- α-AlF3(01-12) at its sixfold site, ligand transfer F* + GaCl3 → Cl* + GaFCl2, which hands Cl to a top Al atom (originally bonded to 6 F), 1.92 nm² cell: r²SCAN+rVV10 interatomic Cl-Al distance in the activated complex (bond made by the reaction) 2.52 Å, interatomic Ga-F distance in the activated complex (bond made by the reaction) 1.75 Å, gallium-chlorine distance in the transition-state geometry, for the bond that breaks 2.92 Å, fluorine-aluminum distance in the transition-state geometry, for the bond that breaks 3.88 Å, lower bound on the barrier's imaginary frequency along the reaction coordinate at the transition state 40 cm⁻¹